Calculated properties

Task: estimate the TASK result for a nanosheet of rhombohedral NiO2 (R-3m) (1 monolayer).
Answer: ionization potential (IP) 8.64 eV

Q: What does MS-B86bl give for RbLi2AsCl6 (R-3) (remark: doubtful: it includes the strain energy of another functional's geometry)?
A: The formation energy per atom is -1.36 eV atom⁻¹.

Task: estimate the TASK result for orthorhombic MgNb2S4(001) surface (Pnnm) (d_slab = 8.4 Å).
Answer: ionization potential (IP) 4.06 eV

Q: What does vdW-DF-C09 give for a Zn-on-Au substitution (Zn_Au) in orthorhombic LaYAuSi3 (Fmmm) (site fraction 1/4)?
A: The electronic DOS in a window of about ±0.4 eV centered on the Fermi energy is 0.349 states/eV per atom.

Task: estimate the DFT-r2SCAN result for monoclinic Au3Cu (C2/m).
Answer: electronic DOS in a window of about ±0.4 eV centered on the Fermi energy 0.288 states/eV per atom

Task: estimate the DFT-PBEsol result for the (100) surface of AuAg2In (I4/mmm) (6.1 Å film).
Answer: E_vac − EF 4.47 eV

Task: estimate the DFT-PBEsol result for tetragonal MnFe3Ni(110) surface (I4mm) (d_slab = 9.8 Å) (remark: doubtful).
Answer: surface formation energy 2.55 J/m2

Q: What does GAM give for a (11-20) film of RbPdF6 (about 8 Å thick (on the ordered crystal's own axes), with Cl for the outermost F) (remark: doubtful: the average over energy may be far from the value at the Fermi level itself, and can even change the other way)?
A: The electronic DOS in a window of about ±0.2 eV centered on the Fermi energy is 0.702 states/eV per atom.

Task: estimate the DFT-HSE06 result for δ-Sb2Te.
Answer: electronic DOS in a window of about ±0.4 eV centered on the Fermi energy 0.124 states/eV per atom

Q: What does PBEsol+D3 give for a nanosheet of monoclinic As2Se3 (C2/m) (2L)?
A: The ionization potential (IP) is 5.10 eV.

Q: What does DFT-r2SCAN give for a S-on-O substitution (S_O) (site 2 of 3) in monoclinic K6Fe2O5 (Cm) (site fraction 1/10)?
A: The net spin magnetization integrated over the cell is 0.000 μ_B and the largest on-site spin moment is 3.284 μ_B.

Q: What does vdW-DF-cx give for neutral antisite Si on the Co sublattice (Si_Co) in orthorhombic Hf2ZrCo4Si4 (Immm) (33-atom supercell)?
A: The electronic DOS in a window of about ±0.4 eV centered on the Fermi energy is 0.563 states/eV per atom.

Task: estimate the HISS result for a slab cut parallel to the (0001) plane of ScZr3In3 (approximately 12 Å thick, indexed in the ordered unit cell, with Ga on the outermost In sites).
Answer: theoretical energy gap 0.00 eV

Q: What does MS1 give for an I-on-Se substitution (I_Se) in orthorhombic Zn3Se2Te (Imm2) (site fraction 1/10)?
A: The theoretical max. energy gap near EF is 1.348 eV and the theoretical occupied-unoccupied gap is 0.000 eV.

Q: What does optPBE-vdW give for Y2Ir4GaGe3 (P-4m2)?
A: The electronic DOS in a window of about ±0.4 eV centered on the Fermi energy is 0.520 states/eV per atom.

Task: estimate the DFT-PBEsol result for an Os-on-Fe substitution (Os_Fe) in tetragonal MnFePt4Ga2 (P4/mmm) (site fraction 1/4).
Answer: substitution energy E_sub 1.74 eV